HfVP (space group Pnma), r2SCAN structure, axes b < a < c by LAK + Boltzmann transport with a constant mean free path (remark: not checked against measurements) => orbital magnetoresistance with the field perpendicular to the current (three-axis average, field × mean free path = 100 T nm) 3.6 %, orbital magnetoresistance with the field perpendicular to the current (three-axis average, field × mean free path = 1000 T nm) 110 %, longitudinal Lorentz-force magnetoresistance Δρ/ρ0 (three-axis mean, B × mean free path = 100 T nm) 1.4 %, longitudinal Lorentz-force magnetoresistance Δρ/ρ0 (three-axis mean, B × mean free path = 1000 T nm) 28 %
C36 TiCr₂ (space group P6₃/mmc), r2SCAN structure by LAK + Boltzmann transport with a constant mean free path (remark: not checked against measurements) => orbital magnetoresistance with the field perpendicular to the current (three-axis average, field × mean free path = 100 T nm) 2.0 %, orbital magnetoresistance with the field perpendicular to the current (three-axis average, field × mean free path = 1000 T nm) 39 %, longitudinal Lorentz-force magnetoresistance Δρ/ρ0 (three-axis mean, B × mean free path = 100 T nm) 0.63 %, longitudinal Lorentz-force magnetoresistance Δρ/ρ0 (three-axis mean, B × mean free path = 1000 T nm) 9.3 %
TaIrSi (space group Pnma), r2SCAN structure, axes b < a < c by r2SCAN + SOC + Boltzmann transport with a constant mean free path (remark: not checked against measurements) => orbital magnetoresistance with the field perpendicular to the current (three-axis average, field × mean free path = 100 T nm) 1.7 %, orbital magnetoresistance with the field perpendicular to the current (three-axis average, field × mean free path = 1000 T nm) 70 %, longitudinal Lorentz-force magnetoresistance Δρ/ρ0 (three-axis mean, B × mean free path = 100 T nm) 0.52 %, longitudinal Lorentz-force magnetoresistance Δρ/ρ0 (three-axis mean, B × mean free path = 1000 T nm) 15 %
inverse perovskite Sc₃InC, r2SCAN structure by r2SCAN + SOC + Boltzmann transport with a constant mean free path (remark: not checked against measurements; its Fermi surface is small, so slight doping could change this greatly) => orbital magnetoresistance with the field perpendicular to the current (three-axis average, field × mean free path = 100 T nm) 5.0 %, orbital magnetoresistance with the field perpendicular to the current (three-axis average, field × mean free path = 1000 T nm) 190 %, longitudinal Lorentz-force magnetoresistance Δρ/ρ0 (three-axis mean, B × mean free path = 100 T nm) 1.5 %, longitudinal Lorentz-force magnetoresistance Δρ/ρ0 (three-axis mean, B × mean free path = 1000 T nm) 13 %
LaAuAl (space group Pnma), r2SCAN structure, axes b < c < a by HSE06 + Boltzmann transport with a constant mean free path (remark: not checked against measurements) => orbital magnetoresistance with the field perpendicular to the current (three-axis average, field × mean free path = 100 T nm) 2.9 %, orbital magnetoresistance with the field perpendicular to the current (three-axis average, field × mean free path = 1000 T nm) 65 %, longitudinal Lorentz-force magnetoresistance Δρ/ρ0 (three-axis mean, B × mean free path = 100 T nm) 1.4 %, longitudinal Lorentz-force magnetoresistance Δρ/ρ0 (three-axis mean, B × mean free path = 1000 T nm) 29 %
MgOs₃B₄ (space group Cmcm), r2SCAN structure, axes a < c < b by PBEsol + Boltzmann transport with a constant mean free path (remark: not checked against measurements) => orbital magnetoresistance with the field perpendicular to the current (three-axis average, field × mean free path = 100 T nm) 0.78 %, orbital magnetoresistance with the field perpendicular to the current (three-axis average, field × mean free path = 1000 T nm) 34 %, longitudinal Lorentz-force magnetoresistance Δρ/ρ0 (three-axis mean, B × mean free path = 100 T nm) 0.28 %, longitudinal Lorentz-force magnetoresistance Δρ/ρ0 (three-axis mean, B × mean free path = 1000 T nm) 7.7 %
beta-MgAgSb (space group P4/nmm), r2SCAN structure by HSE06 + Boltzmann transport with a constant mean free path (remark: not checked against measurements) => orbital magnetoresistance with the field perpendicular to the current (three-axis average, field × mean free path = 100 T nm) 1.8 %, orbital magnetoresistance with the field perpendicular to the current (three-axis average, field × mean free path = 1000 T nm) 85 %, longitudinal Lorentz-force magnetoresistance Δρ/ρ0 (three-axis mean, B × mean free path = 100 T nm) 0.22 %, longitudinal Lorentz-force magnetoresistance Δρ/ρ0 (three-axis mean, B × mean free path = 1000 T nm) 4.1 %
Lu2Ir3Si5 (space group Ibam), r2SCAN structure, axes c < a < b by r2SCAN + Boltzmann transport with a constant mean free path (remark: not checked against measurements) => orbital magnetoresistance with the field perpendicular to the current (three-axis average, field × mean free path = 100 T nm) 4.0 %, orbital magnetoresistance with the field perpendicular to the current (three-axis average, field × mean free path = 1000 T nm) 80 %, longitudinal Lorentz-force magnetoresistance Δρ/ρ0 (three-axis mean, B × mean free path = 100 T nm) 2.0 %, longitudinal Lorentz-force magnetoresistance Δρ/ρ0 (three-axis mean, B × mean free path = 1000 T nm) 27 %
YPtAl (space group Pnma), r2SCAN structure, axes b < a < c by LAK + Boltzmann transport with a constant mean free path (remark: not checked against measurements) => orbital magnetoresistance with the field perpendicular to the current (three-axis average, field × mean free path = 100 T nm) 2.0 %, orbital magnetoresistance with the field perpendicular to the current (three-axis average, field × mean free path = 1000 T nm) 45 %, longitudinal Lorentz-force magnetoresistance Δρ/ρ0 (three-axis mean, B × mean free path = 100 T nm) 0.88 %, longitudinal Lorentz-force magnetoresistance Δρ/ρ0 (three-axis mean, B × mean free path = 1000 T nm) 14 %
LaNiIn₄ (space group Cmcm), r2SCAN structure, axes a < c < b by r2SCAN + SOC + Boltzmann transport with a constant mean free path (remark: not checked against measurements) => orbital magnetoresistance with the field perpendicular to the current (three-axis average, field × mean free path = 100 T nm) 3.6 %, orbital magnetoresistance with the field perpendicular to the current (three-axis average, field × mean free path = 1000 T nm) 70 %, longitudinal Lorentz-force magnetoresistance Δρ/ρ0 (three-axis mean, B × mean free path = 100 T nm) 1.4 %, longitudinal Lorentz-force magnetoresistance Δρ/ρ0 (three-axis mean, B × mean free path = 1000 T nm) 19 %
Re₂P (space group Pnma), r2SCAN structure, axes b < a < c by PBEsol + Boltzmann transport with a constant mean free path (remark: not checked against measurements) => orbital magnetoresistance with the field perpendicular to the current (three-axis average, field × mean free path = 100 T nm) 1.2 %, orbital magnetoresistance with the field perpendicular to the current (three-axis average, field × mean free path = 1000 T nm) 24 %, longitudinal Lorentz-force magnetoresistance Δρ/ρ0 (three-axis mean, B × mean free path = 100 T nm) 0.51 %, longitudinal Lorentz-force magnetoresistance Δρ/ρ0 (three-axis mean, B × mean free path = 1000 T nm) 9.7 %
SrPdSn3 (space group I4mm), r2SCAN structure by PBEsol + Boltzmann transport with a constant mean free path (remark: not checked against measurements) => orbital magnetoresistance with the field perpendicular to the current (three-axis average, field × mean free path = 100 T nm) 2.7 %, orbital magnetoresistance with the field perpendicular to the current (three-axis average, field × mean free path = 1000 T nm) 62 %, longitudinal Lorentz-force magnetoresistance Δρ/ρ0 (three-axis mean, B × mean free path = 100 T nm) 1.5 %, longitudinal Lorentz-force magnetoresistance Δρ/ρ0 (three-axis mean, B × mean free path = 1000 T nm) 24 %
orthorhombic Ni₃Sb, r2SCAN structure, axes a < c < b by HSE06 + Boltzmann transport with a constant mean free path (remark: not checked against measurements) => orbital magnetoresistance with the field perpendicular to the current (three-axis average, field × mean free path = 100 T nm) 1.6 %, orbital magnetoresistance with the field perpendicular to the current (three-axis average, field × mean free path = 1000 T nm) 34 %, longitudinal Lorentz-force magnetoresistance Δρ/ρ0 (three-axis mean, B × mean free path = 100 T nm) 1.1 %, longitudinal Lorentz-force magnetoresistance Δρ/ρ0 (three-axis mean, B × mean free path = 1000 T nm) 19 %
MgCu2-type SrAl₂ (space group Fd3̄m), r2SCAN structure by r2SCAN + Boltzmann transport with a constant mean free path (remark: not checked against measurements) => orbital magnetoresistance with the field perpendicular to the current (three-axis average, field × mean free path = 100 T nm) 1.3 %, orbital magnetoresistance with the field perpendicular to the current (three-axis average, field × mean free path = 1000 T nm) 43 %, longitudinal Lorentz-force magnetoresistance Δρ/ρ0 (three-axis mean, B × mean free path = 100 T nm) 0.47 %, longitudinal Lorentz-force magnetoresistance Δρ/ρ0 (three-axis mean, B × mean free path = 1000 T nm) 9.4 %
klockmannite CuSe (space group P63/mmc), r2SCAN structure by r2SCAN + SOC + Boltzmann transport with a constant mean free path (remark: not checked against measurements) => orbital magnetoresistance with the field perpendicular to the current (three-axis average, field × mean free path = 100 T nm) 2.3 %, orbital magnetoresistance with the field perpendicular to the current (three-axis average, field × mean free path = 1000 T nm) 74 %, longitudinal Lorentz-force magnetoresistance Δρ/ρ0 (three-axis mean, B × mean free path = 100 T nm) 0.36 %, longitudinal Lorentz-force magnetoresistance Δρ/ρ0 (three-axis mean, B × mean free path = 1000 T nm) 4.2 %
beta-brass (CuZn), r2SCAN structure by PBEsol + Boltzmann transport with a constant mean free path (remark: not checked against measurements) => orbital magnetoresistance with the field perpendicular to the current (three-axis average, field × mean free path = 100 T nm) 0.74 %, orbital magnetoresistance with the field perpendicular to the current (three-axis average, field × mean free path = 1000 T nm) 14 %, longitudinal Lorentz-force magnetoresistance Δρ/ρ0 (three-axis mean, B × mean free path = 100 T nm) 0.12 %, longitudinal Lorentz-force magnetoresistance Δρ/ρ0 (three-axis mean, B × mean free path = 1000 T nm) 5.5 %
Hf₂Pd (space group I4/mmm), r2SCAN structure by LAK + Boltzmann transport with a constant mean free path (remark: not checked against measurements) => orbital magnetoresistance with the field perpendicular to the current (three-axis average, field × mean free path = 100 T nm) 0.59 %, orbital magnetoresistance with the field perpendicular to the current (three-axis average, field × mean free path = 1000 T nm) 21 %, longitudinal Lorentz-force magnetoresistance Δρ/ρ0 (three-axis mean, B × mean free path = 100 T nm) 0.28 %, longitudinal Lorentz-force magnetoresistance Δρ/ρ0 (three-axis mean, B × mean free path = 1000 T nm) 11 %
NaAu₂ (space group Fd3̄m), r2SCAN structure by LAK + Boltzmann transport with a constant mean free path (remark: not checked against measurements) => orbital magnetoresistance with the field perpendicular to the current (three-axis average, field × mean free path = 100 T nm) 1.2 %, orbital magnetoresistance with the field perpendicular to the current (three-axis average, field × mean free path = 1000 T nm) 42 %, longitudinal Lorentz-force magnetoresistance Δρ/ρ0 (three-axis mean, B × mean free path = 100 T nm) 0.49 %, longitudinal Lorentz-force magnetoresistance Δρ/ρ0 (three-axis mean, B × mean free path = 1000 T nm) 25 %
1T-nickel ditelluride (space group P3̄m1), r2SCAN structure by HSE06 + Boltzmann transport with a constant mean free path (remark: not checked against measurements; without dispersion, so weakly bound layers or chains may lie too far apart) => orbital magnetoresistance with the field perpendicular to the current (three-axis average, field × mean free path = 100 T nm) 1.8 %, orbital magnetoresistance with the field perpendicular to the current (three-axis average, field × mean free path = 1000 T nm) 50 %, longitudinal Lorentz-force magnetoresistance Δρ/ρ0 (three-axis mean, B × mean free path = 100 T nm) 1.1 %, longitudinal Lorentz-force magnetoresistance Δρ/ρ0 (three-axis mean, B × mean free path = 1000 T nm) 32 %
LaAuGe (space group P6₃mc), r2SCAN structure by r2SCAN + Boltzmann transport with a constant mean free path (remark: not checked against measurements) => orbital magnetoresistance with the field perpendicular to the current (three-axis average, field × mean free path = 100 T nm) 1.2 %, orbital magnetoresistance with the field perpendicular to the current (three-axis average, field × mean free path = 1000 T nm) 81 %, longitudinal Lorentz-force magnetoresistance Δρ/ρ0 (three-axis mean, B × mean free path = 100 T nm) 0.032 %, longitudinal Lorentz-force magnetoresistance Δρ/ρ0 (three-axis mean, B × mean free path = 1000 T nm) 0.68 %
ZrIr₃B₄ (space group P6₃/m), r2SCAN structure by r2SCAN + SOC + Boltzmann transport with a constant mean free path (remark: not checked against measurements) => orbital magnetoresistance with the field perpendicular to the current (three-axis average, field × mean free path = 100 T nm) 0.87 %, orbital magnetoresistance with the field perpendicular to the current (three-axis average, field × mean free path = 1000 T nm) 30 %, longitudinal Lorentz-force magnetoresistance Δρ/ρ0 (three-axis mean, B × mean free path = 100 T nm) 0.49 %, longitudinal Lorentz-force magnetoresistance Δρ/ρ0 (three-axis mean, B × mean free path = 1000 T nm) 18 %
Cu₂HfIn (space group Fm3̄m), r2SCAN structure by r2SCAN + Boltzmann transport with a constant mean free path (remark: not checked against measurements) => orbital magnetoresistance with the field perpendicular to the current (three-axis average, field × mean free path = 100 T nm) 0.22 %, orbital magnetoresistance with the field perpendicular to the current (three-axis average, field × mean free path = 1000 T nm) 11 %, longitudinal Lorentz-force magnetoresistance Δρ/ρ0 (three-axis mean, B × mean free path = 100 T nm) 0.28 %, longitudinal Lorentz-force magnetoresistance Δρ/ρ0 (three-axis mean, B × mean free path = 1000 T nm) 13 %
Nb₇B₆C₃ (space group Cmmm), r2SCAN structure, axes a < c < b by LAK + Boltzmann transport with a constant mean free path (remark: not checked against measurements) => orbital magnetoresistance with the field perpendicular to the current (three-axis average, field × mean free path = 100 T nm) 6.0 %, orbital magnetoresistance with the field perpendicular to the current (three-axis average, field × mean free path = 1000 T nm) 120 %, longitudinal Lorentz-force magnetoresistance Δρ/ρ0 (three-axis mean, B × mean free path = 100 T nm) 2.9 %, longitudinal Lorentz-force magnetoresistance Δρ/ρ0 (three-axis mean, B × mean free path = 1000 T nm) 32 %
La₃Cu₄P₄O₂ (space group I4/mmm), r2SCAN structure by r2SCAN + SOC + Boltzmann transport with a constant mean free path (remark: not checked against measurements) => orbital magnetoresistance with the field perpendicular to the current (three-axis average, field × mean free path = 100 T nm) 1.1 %, orbital magnetoresistance with the field perpendicular to the current (three-axis average, field × mean free path = 1000 T nm) 45 %, longitudinal Lorentz-force magnetoresistance Δρ/ρ0 (three-axis mean, B × mean free path = 100 T nm) 0.38 %, longitudinal Lorentz-force magnetoresistance Δρ/ρ0 (three-axis mean, B × mean free path = 1000 T nm) 6.7 %
TiNiGe (space group Pnma), r2SCAN structure, axes b < a < c by HSE06 + Boltzmann transport with a constant mean free path (remark: not checked against measurements; its Fermi surface is small, so slight doping could change this greatly) => orbital magnetoresistance with the field perpendicular to the current (three-axis average, field × mean free path = 100 T nm) 4.6 %, orbital magnetoresistance with the field perpendicular to the current (three-axis average, field × mean free path = 1000 T nm) 170 %, longitudinal Lorentz-force magnetoresistance Δρ/ρ0 (three-axis mean, B × mean free path = 100 T nm) 0.88 %, longitudinal Lorentz-force magnetoresistance Δρ/ρ0 (three-axis mean, B × mean free path = 1000 T nm) 15 %
eta2-CuAl (space group C2/m), r2SCAN structure, axes b < c < a by r2SCAN + Boltzmann transport with a constant mean free path (remark: not checked against measurements) => orbital magnetoresistance with the field perpendicular to the current (three-axis average, field × mean free path = 100 T nm) 1.7 %, orbital magnetoresistance with the field perpendicular to the current (three-axis average, field × mean free path = 1000 T nm) 33 %, longitudinal Lorentz-force magnetoresistance Δρ/ρ0 (three-axis mean, B × mean free path = 100 T nm) 0.88 %, longitudinal Lorentz-force magnetoresistance Δρ/ρ0 (three-axis mean, B × mean free path = 1000 T nm) 17 %
β-SrSi2 (space group I41/amd), r2SCAN structure by LAK + Boltzmann transport with a constant mean free path (remark: not checked against measurements) => orbital magnetoresistance with the field perpendicular to the current (three-axis average, field × mean free path = 100 T nm) 2.2 %, orbital magnetoresistance with the field perpendicular to the current (three-axis average, field × mean free path = 1000 T nm) 47 %, longitudinal Lorentz-force magnetoresistance Δρ/ρ0 (three-axis mean, B × mean free path = 100 T nm) 1.2 %, longitudinal Lorentz-force magnetoresistance Δρ/ρ0 (three-axis mean, B × mean free path = 1000 T nm) 20 %
LiLaBi₂ (space group P4/nmm), r2SCAN structure by PBEsol + Boltzmann transport with a constant mean free path (remark: not checked against measurements; without dispersion, so weakly bound layers or chains may lie too far apart) => orbital magnetoresistance with the field perpendicular to the current (three-axis average, field × mean free path = 100 T nm) 3.0 %, orbital magnetoresistance with the field perpendicular to the current (three-axis average, field × mean free path = 1000 T nm) 75 %, longitudinal Lorentz-force magnetoresistance Δρ/ρ0 (three-axis mean, B × mean free path = 100 T nm) 1.7 %, longitudinal Lorentz-force magnetoresistance Δρ/ρ0 (three-axis mean, B × mean free path = 1000 T nm) 27 %
Nb₇P₄ (space group C2/m), r2SCAN structure, axes b < c < a by PBEsol + Boltzmann transport with a constant mean free path (remark: not checked against measurements) => orbital magnetoresistance with the field perpendicular to the current (three-axis average, field × mean free path = 100 T nm) 5.6 %, orbital magnetoresistance with the field perpendicular to the current (three-axis average, field × mean free path = 1000 T nm) 96 %, longitudinal Lorentz-force magnetoresistance Δρ/ρ0 (three-axis mean, B × mean free path = 100 T nm) 3.4 %, longitudinal Lorentz-force magnetoresistance Δρ/ρ0 (three-axis mean, B × mean free path = 1000 T nm) 46 %
L12 Cu₃Au, r2SCAN structure by r2SCAN + Boltzmann transport with a constant mean free path (remark: not checked against measurements) => orbital magnetoresistance with the field perpendicular to the current (three-axis average, field × mean free path = 100 T nm) 2.4 %, orbital magnetoresistance with the field perpendicular to the current (three-axis average, field × mean free path = 1000 T nm) 44 %, longitudinal Lorentz-force magnetoresistance Δρ/ρ0 (three-axis mean, B × mean free path = 100 T nm) 0.50 %, longitudinal Lorentz-force magnetoresistance Δρ/ρ0 (three-axis mean, B × mean free path = 1000 T nm) 9.4 %
full-Heusler ScPt₂Sn, r2SCAN structure by LAK + Boltzmann transport with a constant mean free path (remark: not checked against measurements; the lattice has imaginary phonons at 295 K in one or more functionals) => orbital magnetoresistance with the field perpendicular to the current (three-axis average, field × mean free path = 100 T nm) 1.5 %, orbital magnetoresistance with the field perpendicular to the current (three-axis average, field × mean free path = 1000 T nm) 45 %, longitudinal Lorentz-force magnetoresistance Δρ/ρ0 (three-axis mean, B × mean free path = 100 T nm) 0.84 %, longitudinal Lorentz-force magnetoresistance Δρ/ρ0 (three-axis mean, B × mean free path = 1000 T nm) 18 %
LuSi (lutetium monosilicide) (space group Cmcm), r2SCAN structure, axes c < a < b by r2SCAN + SOC + Boltzmann transport with a constant mean free path (remark: not checked against measurements) => orbital magnetoresistance with the field perpendicular to the current (three-axis average, field × mean free path = 100 T nm) 0.71 %, orbital magnetoresistance with the field perpendicular to the current (three-axis average, field × mean free path = 1000 T nm) 29 %, longitudinal Lorentz-force magnetoresistance Δρ/ρ0 (three-axis mean, B × mean free path = 100 T nm) 0.32 %, longitudinal Lorentz-force magnetoresistance Δρ/ρ0 (three-axis mean, B × mean free path = 1000 T nm) 15 %